First-principles data

orthorhombic MgAl$_{2}$O$_{4}$ (magnesium aluminum oxide) (Imma, no. 74), neutral magnesium vacancy (V$_\text{Mg}$), supercell size: 28 atoms / GGA-PBEsol / largest single-site spin moment (m$_{max}$): 0.292 Bohr magnetons
rhombohedral B$_{2}$NP (R3m, no. 160), neutral phosphorus vacancy (V$_\text{P}$), supercell size: 52 atoms / LDA / largest single-site spin moment (m$_{max}$): 0.807 Bohr magnetons
brucite-type H$_{2}$FeO$_{2}$, nanosheet, 2 layers thick / r²SCAN+rVV10 / largest single-site spin moment (m$_{max}$): 3.673 Bohr magnetons
rhombohedral NbV$_{2}$MoO$_{6}$ (R3, no. 146) / GGA-PBEsol (remark: doubtful) / largest single-site spin moment (m$_{max}$): 1.576 Bohr magnetons
tetragonal SnGeS$_{4}$ (I4$_{1}$/a, no. 88), substitutional antimony on the germanium site (Sb$_\text{Ge}$), sublattice concentration 1/10 / r²SCAN / largest single-site spin moment (m$_{max}$): 0.142 Bohr magnetons
trigonal In$_{5}$AlN$_{6}$ (P3m1, no. 156), neutral indium vacancy (V$_\text{In}$) (site 1 of 5), supercell size: 36 atoms / r²SCAN (remark: doubtful) / largest single-site spin moment (m$_{max}$): 0.581 Bohr magnetons
Cr2FeCoO6 (R3) / r²SCAN / largest single-site spin moment (m$_{max}$): 3.875 Bohr magnetons
monoclinic TiV$_{3}$O$_{8}$ (C2/m, no. 12) / HSE / largest single-site spin moment (m$_{max}$): 0.821 Bohr magnetons